DFT results

gas-phase dissociative ionization e⁻ + InMe3(PMe3) → InMe3 + PMe3⁺ + 2 e⁻
functional: ωB97M-V//ωB97X-D3(BJ)
remark: not checked against measurements
thermochemical threshold at 0 K: 8.49 eV

hydroxylated α-Al2O3(0001) surface with 15.3 bridging OH groups per nm², Sn atom (in F3Sn; bonded to 3 F, and to 2 O of the surface) of reacted SnF4 (split into F3HOSn (with OH from the slab, on O) and F (on Al)), coverage 0.73 per nm²
functional: r2SCAN on r2SCAN+rVV10 geometries
remark: other products may be lower; less sure, as electrons probably drifted into a level that the hole pulls down
Sn Bader charge (core-hole state, incl. hole charge): 2.94 e
Bader electrons gained by the adsorbate upon core-hole creation (overestimates the charge transfer): 0.44

bond scission of adsorbed CHCCHCCHCHO that gives CHCCHCCHCO* and H* on ruthenium (0001)
functional: rev-vdW-DF2
remark: this method missed its lab check
forward barrier Ea,fwd, referenced to the adsorbed reactant: 0.07 eV
transition-state energy referenced to the vapor-phase reactant: -6.34 eV

bare Si(100), with buckled dimers (p(2×2)), reaction SiCl4 → SiCl3* + Cl* (dissociative adsorption), 1.18 nm² cell
functional: RPBE//r2SCAN+rVV10
remark: not checked against measurements
adsorption energy E_ads of the reactant (negative = exothermic): 0.24 eV
ΔE_rxn (separated reactants → product): -1.30 eV
reaction energy (from the separated reactants to the product, at the best site found): -1.61 eV

the reaction CH2N* → HCN* + H* on Al-terminated Al3Ti(110)
functional: harmonic transition-state theory on rev-vdW-DF2
remark: this method missed its lab check on barriers
log10 of the forward rate coefficient in s⁻¹ at 200 °C: 2.1
log10 of the forward rate coefficient in s⁻¹ at 300 °C: 4.0
log10 of the forward rate coefficient in s⁻¹ at 400 °C: 5.3
log₁₀(k_−1/s⁻¹), reverse step, per site with θ = 1 for each reacting adsorbate, T = 300 °C: 8.5

rutile O2Sn, Sb–vacancy complex (Sb_{Sn}–Va_{Sn}), charge -3, atom: O with 1 Sb at 1.89 Å and 1 Sn at 1.97 Å, 1.9 Å from the defect
functional: r2SCAN ΔSCF
remark: such values missed their lab check
O 1s core-level shift relative to the perfect crystal: -1.88 eV
initial-state contribution to the O 1s core-level shift relative to the perfect crystal: -1.99 eV
final-state term of the O 1s CLS (referenced to the defect-free bulk): 0.11 eV

wurtzite GaN with 2.08% Be on the cation sublattice and 2.08% O on the anion sublattice, stress-free, one quasi-random Ga47BeN47O cell, single domain
functional: LDA
remark: not checked against measurements
C11: 356 GPa
C12: 133 GPa
C13: 98 GPa
C33: 406 GPa
C44: 95 GPa

HF/t-MoSi2(112) (Si-terminated)
functional: optB88-vdW//rev-vdW-DF2
remark: the same calculation in rev-vdW-DF2 missed its lab check
adsorption energy ΔE_ads (exothermic negative): -0.28 eV

amorphous InGaZnO4 of low density (5.24 g/cm³), O atom (bonded to 1 In and 3 Zn; to 2 In and 2 Zn without the defect; 2.57 Å from the defect) at an O vacancy (charge 0; the missing O was bonded to 1 Ga and 2 Zn; nearest metals Ga at 1.4 Å, Zn at 1.6 Å, Zn at 2.4 Å, Zn at 3.2 Å and In at 3.5 Å)
functional: r2SCAN
remark: not checked against measurements; a learned potential made the glass; with the core hole its sign may differ
initial-state ΔBE(O 1s) vs. the O mean in the defect-free film: 0.16 eV
initial-state chemical shift of the O 1s XPS binding energy from the same atom's defect-free value: 0.29 eV

transition state for diffusion of H into the Al-terminated θ-CuAl2(001) surface, the most weakly bound atom of an adsorbed layer of 9.6 H atoms/nm² (7 per cell), with the others left on the surface, between its most stable site on the surface and that up to 2.15 Å deep
functional: rev-vdW-DF2
remark: the saddle leads to a state with another adatom moved
maximum displacement d_max of any host atom in response to all H in the supercell: 0.56 Å
substrate distortion energy E_dist per cell from all hydrogen atoms combined: 1.09 eV

hydrogenated amorphous SiCN with 21 atomic percent hydrogen (simulated as Si46N32C26H28), reaction Si-H + H2O → Si-OH + H2 of one molecule with one Si-H bond, at one 1.49 Å bond picked as typical, with the attacked Si bonded to 1 H, 1 N and 2 C, and the leaving H to 1 Si, in the product
functional: r2SCAN+rVV10
remark: the glass is a bond-switching model; other bonds change too
d(Si–O) between the attacked atom and the O from the molecule: 1.73 Å

PhSH adsorbed on amorphous SiO2 with 4.1 F per nm², coverage 0.69 per nm², intact
functional: r2SCAN+rVV10
remark: one small patch, and a learned potential made the glass; the surface is metastable, as it has a lower form
E_def,surf: 0.03 eV
ΔE_def of the adsorbate: 0.00 eV
interaction energy between the distorted adsorbate and distorted surface: -0.72 eV
Ec^nl contribution to E_ads: -0.49 eV

bare Mo(110) surface, 2,2,6,6-tetramethyl-3,5-heptanedione (enol) adsorbed, 1.54 nm² cell
functional: r2SCAN+rVV10
shortest distance from the molecule's C to the surface's Mo: 2.18 Å
shortest distance from the molecule's O to the surface's Mo: 2.10 Å
maximum C-O bond strain in the molecule on adsorption: 13 %
total Bader charge of the adsorbed molecule: -1.48 e

N/Co(0001) adlayer system with atomic N, 0.85 nm² cell
functional: RPBE//rev-vdW-DF2
remark: not checked against measurements
E_f per adsorbate at 14.1 nm⁻² (average, referenced to N2(g)): 0.76 eV
E_f per adsorbate at 15.3 nm⁻² (average, referenced to N2(g)): 0.93 eV
E_f per adsorbate at 16.5 nm⁻² (average, referenced to N2(g)): 1.07 eV

gas-phase reaction Al(CH3CH(CH2)CH3)2Br → Al(CH3CH(CH2)CH3)(CH3)Br + CH3CHCH2
functional: r2SCAN+rVV10//PBE0-D3(BJ)
remark: the same calculation in ωB97M-V missed its lab check on main-group barriers
activation enthalpy at 298 K (one step): 125.5 kJ/mol

gas-phase dissociative ionization e⁻ + GaBr3(NHMe2) → GaBr2(NHMe2) + Br⁺ + 2 e⁻
functional: PBE0-D3(BJ)//ωB97X-D3(BJ)
remark: not checked against measurements
thermochemical threshold at 0 K: 15.59 eV

AsGa, S replacing As, charge +1
functional: HSE06
shortest S–Ga distance around S (×4): 2.49 Å
S–Ga stretching force constant for the 4 nearest Ga neighbors: 2.0 eV/Å²

amorphous Ga2O3, Ga atom (with a share of the trapped electrons; neighbours O at 1.97, 1.99, 1.99, 2.11 and 2.24 Å; nearest metal Ga at 2.67 Å; 1.61 Å from the defect) at an O vacancy (charge 0; the missing O was bonded to 3 Ga; nearest metals Ga at 1.5 Å, Ga at 1.6 Å, Ga at 2.2 Å, Ga at 3.4 Å and Ga at 3.5 Å)
functional: r2SCAN
remark: not checked against measurements; a learned potential made the glass; with the core hole its sign may differ
initial-state ΔBE(Ga 1s) vs. the Ga mean in the defect-free film: -0.20 eV
initial-state chemical shift of the Ga 1s XPS binding energy from the same atom's defect-free value: -0.06 eV

adsorbed Rh(C2H5)Cl2 on Rh(111)
functional: rev-vdW-DF2
remark: this method missed its lab check
formation energy relative to Rh(s), CH4(g), HCl(g) and H2(g): -0.27 eV

clean monoclinic HfO2(-111), ordered monolayer of the phosphonic acid C2H7O3P (R-PO(OH)2 → RPO3H* + H*, R = ethyl, H* on a surface anion)
functional: r2SCAN+rVV10 on rev-vdW-DF2 geometries
remark: not checked against measurements; a small difference, which magnifies errors; at one density or more, a proton has passed between the heads, so the equation gives their average form; at one density or more, protons moved, so the layer isn't quite the equation's product
reaction energy ΔEr per molecule inserted into the monolayer (from 2.29 to 4.58 molecules/nm², negative if downhill): -2.1 eV

otherwise H-covered diamond(001)-2×1, reaction C2H4(g) → C2H4* (addition to dangling bonds; one C atom bonds to the bare site) at a bare C atom, a neighbouring C bears H, 1.01 nm² cell
functional: transition-state theory on ωB97M-V//r2SCAN+rVV10 with a CCSD(T) cluster correction
remark: r2SCAN+rVV10 missed its lab check on barriers
common logarithm of the barrier-crossing frequency per free site, in s⁻¹, from the gas at 1 Torr and 700 °C: 2.1
common logarithm of the barrier-crossing frequency per free site, in s⁻¹, from the gas at 1 Torr and 900 °C: 2.3
common logarithm of the barrier-crossing frequency per free site, in s⁻¹, from the gas at 1 Torr and 1100 °C: 2.4

reaction W(N(CH3)2)* + H* → W* + HN(CH3)2* on Si-terminated tetragonal WSi2(112)
functional: harmonic transition-state theory on optB88-vdW//rev-vdW-DF2
remark: the same calculation in rev-vdW-DF2 missed its lab check on barriers; only an estimate, as no saddle converged
log₁₀(k1/s⁻¹), forward step, per site with θ = 1 for each adsorbed reactant, T = 200 °C: -8.5
log₁₀(k1/s⁻¹), forward step, per site with θ = 1 for each adsorbed reactant, T = 300 °C: -4.8
log₁₀(k1/s⁻¹), forward step, per site with θ = 1 for each adsorbed reactant, T = 400 °C: -2.2
log₁₀(k_−1/s⁻¹), reverse step, per site with θ = 1 for each reacting adsorbate, T = 300 °C: 7.4

the gas-phase reaction TaF4(OiPr) → TaF4(OH) + propene
functional: ωB97M(2)//PBE0-D3(BJ)
remark: not checked against measurements
enthalpy of activation at 298 K (one step): 175.3 kJ/mol

gaseous SiH2(NHMe2), name: (dimethylamine)dihydridosilicon
functional: B2GP-PLYP-D3(BJ)//ωB97X-D3(BJ)
remark: not checked against measurements; the ion is at best metastable
anion vertical detachment energy (anion consists of loosely bound fragments): 1.32 eV